Calculated properties

NH<sub>2</sub>/NH-terminated β-Si<sub>3</sub>N<sub>4</sub>(0001) (6.0 NH<sub>2</sub> nm⁻², 6.0 NH nm⁻²), band of the rock of NH2 bonded to Si (7 modes per cell) at the reacting site before the step N-H* + MoF6 → N-MoF5* + HF, 1.5 nm² supercell | rev-vdW-DF2 (remark: not checked against measurements) | integrated IR absorption intensity per cell, polarised along the surface normal 6.2 km/mol
otherwise H-covered Si(001)-2×1, band of the Ge-O stretch of OH bonded to Ge (one mode per cell) at the reacting site after the step H2O(g) → OH* + H* (at the two atoms of one dimer (bare Ge and bare Ge)), 2.4 nm² cell | GGA-PBEsol (remark: not checked against measurements; the product may have lower forms) | integrated IR absorption intensity per cell, polarised along the surface normal 25 km/mol
SiO<sub>2</sub> (amorphous, surface OH: 4.1 nm⁻²), band of the skeletal bend at N bonded to two C and Hf (mixed with the skeletal bend at Hf bonded to three N and O; 2 modes per cell) at the reacting site after the step O-H* + Hf(NEtMe)4 → O-Hf(NEtMe)3* + HNEtMe, 1.5 nm² supercell | r²SCAN+rVV10 (remark: not checked against measurements; one small patch, and a learned potential made the glass; the product may have lower forms; less sure, as it couples to atoms that were held) | integrated IR absorption intensity per cell, polarised along the surface normal 4.7 km/mol
hydroxylated alpha-Al<sub>2</sub>O<sub>3</sub> (0001) carrying 15.3 × 10¹⁴ bridging OH/cm², band of the bend of OH bonded to two Al (the lower in wavenumber of 2 such; 2 modes per cell) at the reacting site before the step O-H* + Hf(OMe)4 → O-Hf(OMe)3* + MeOH, 1.4 nm² supercell | GGA-PBEsol (remark: not checked against measurements; less sure, as it couples to atoms that were held) | integrated IR absorption intensity per cell, polarised along the surface normal 5.7 km/mol
HfO<sub>2</sub>(-111) (monoclinic, hydroxylated, terminal OH 2.3/nm², bridging OH 2.3/nm²), band of the rock of CH3 bonded to Si (the lower in wavenumber of 2 such; one mode per cell) at the reacting site after the step O-H* + SiMe2(NMe2)2 → O-SiMe2(NMe2)* + HNMe2, 1.3 nm² supercell | r²SCAN+rVV10 (remark: not checked against measurements; the product may have lower forms) | integrated IR absorption intensity per cell, polarised along the surface normal 0.0 km/mol